Calculations on the (100) face of orthorhombic YIrB2 (Amm2, orthorhombic) with r2SCAN meta-GGA yield a work function Φ of 1.9 eV. With r2SCAN0, we obtain for Sr8Ca7HgO16 (Fmmm) a crystal density of 4.85 g/cm³ and a formation energy ΔE_cp relative to the most competing phases of 74 meV atom⁻¹. Calculations on Sc3InN2 (P63/mmc) with r2SCAN+rVV10 yield a magnetic moment of 0.0 μB per atom. With HSE06 hybrid DFT, we obtain for BaB5C2N2H3 (Cmc21) a magnetic moment of 0.0 μB per atom. Calculations on Mn2GeO4 (Pbam) with r2SCAN+U yield a crystal density of 5.66 g/cm³ and a formation energy ΔE_cp relative to the most competing phases of 17 meV atom⁻¹. Measurements on it find a density of 5.69 g/cm³ (high-pressure form, orthorhombic, X-ray density, X-ray diffraction). With r2SCAN meta-GGA, we obtain for MgGaAlSnO6 (Pna21) a magnetic moment of 0.0 μB per atom. Calculations on rhombohedral Sr2Cd2As2S (R-3m, rhombohedral) with r2SCAN+rVV10 yield a magnetic moment of 0.0 μB per atom. With HSE06 hybrid DFT, we obtain for NaBa2Sr2SiS4 (I-4) a calculated energy band gap of 2.2 eV. Calculations on LaWSbO6 (Pca21) with r2SCAN meta-GGA yield a crystal density of 6.50 g/cm³ and an E_coh per atom of 6.00 eV/atom. With r2SCAN meta-GGA, we obtain for orthorhombic Li17MnN6 (Immm, orthorhombic) a magnetic moment of 0.0 μB per atom. Calculations on orthorhombic Sc7GeS5 (Cmcm, orthorhombic) with r2SCAN+rVV10 yield a volume of 18 Å³ per atom. Calculations on the (11-20) face of rhombohedral NaSr3SbO6 (R-3c, rhombohedral) with r2SCAN meta-GGA yield a surface energy of 1.0 J/m². Calculations on Al2Si2O7 (P-1) with r2SCAN meta-GGA yield a magnetic moment of 0.0 μB per atom. With r2SCAN meta-GGA, we obtain for La3BeAlO7 (P63) a shear modulus of 57 GPa and a modulus of elasticity of 146 GPa. With r2SCAN meta-GGA, we obtain for orthorhombic Ni2InPb2Bi4 (Pmn2_1, orthorhombic) (remark: with spin-orbit coupling) a formation energy ΔE_cp relative to the most competing phases of 87 meV atom⁻¹. With the study of adsorption in HSE06+D4 (starting from r2SCAN+rVV10's structures), we obtain for the (011) face of orthorhombic Rb3VSe3S (Pnma, orthorhombic) (slab: large) an energy change on hydrogen adsorption using the HSE06 hybrid functional with Grimme's D4 dispersion of 0.06 eV. Calculations on triclinic Hf4As8O27 (P1, triclinic) with HSE06 hybrid DFT yield a calculated energy band gap of 4.3 eV. Calculations on Y4PoTe5 (F222) with r2SCAN+rVV10 yield a magnetic moment of 0.0 μB per atom. Calculations on tetragonal BiInSn6Te8 (P4_2/mmc, tetragonal) with r2SCAN meta-GGA yield a crystal density of 6.59 g/cm³, a formation energy ΔE_cp relative to the most competing phases of 34 meV atom⁻¹, an E_coh per atom of 2.90 eV/atom and a DOS(E_F) of 0.12 per eV per atom. Calculations on trigonal W4As3S8 (P-3, trigonal) with r2SCAN meta-GGA yield a volume of 22 Å³ per atom. With r2SCAN meta-GGA, we obtain for tetragonal Ti2Ru2PtTe (I4/mmm, tetragonal) a formation enthalpy of -0.6 eV/atom. With r2SCAN+U+rVV10, we obtain for triclinic V2Si2O8(OH)2·H2O (P-1, triclinic) a calculated smallest direct band-gap energy E_g,dir of 2.87 eV. With r2SCAN meta-GGA, we obtain for WMo3C2 (Pc) a formation enthalpy of -0.1 eV/atom. Calculations on monoclinic TlIn2AlS4 (C2/c, monoclinic) with r2SCAN meta-GGA yield a shear modulus of 8 GPa and a modulus of elasticity of 23 GPa. With r2SCAN+U, we obtain for monoclinic Cu3Cr2IrO6 (C2/m, monoclinic) a crystal density of 7.15 g/cm³ and a formation energy ΔE_cp relative to the most competing phases of 59 meV atom⁻¹. Calculations on the (110) face of tetragonal CoO2 (I4_1/amd, tetragonal) (on: cation) with r2SCAN+U (remark: with the H2O split) yield an energy of adsorption of H2O at a metal or metalloid ion site of -1.29 eV. Calculations on rhombohedral Ba7Nb6O21 (R-3m, rhombohedral) with r2SCAN meta-GGA yield a magnetic moment of 0.0 μB per atom. With GGA-PBEsol, we obtain for the (10-13) surface of Zr4SnC3 (P63/mmc) a surface energy of 2.3 J/m². Calculations on trigonal TeSe3 (P3_121, trigonal) with HSE06 hybrid DFT yield a calculated energy band gap of 1.3 eV. Calculations on TiV4O12 (R-3) (element: O) with r2SCAN+U yield a surface V_O formation energy of 1.55 eV. With r2SCAN+rVV10, we obtain for triclinic Ag5Hf2F13 (P-1, triclinic) a magnetic moment of 0.0 μB per atom. With r2SCAN meta-GGA, we obtain for cubic Sc3GaO6 (Ia-3, cubic) a crystal density of 4.37 g/cm³, a formation energy ΔE_cp relative to the most competing phases of 43 meV atom⁻¹ and an E_coh per atom of 6.55 eV/atom.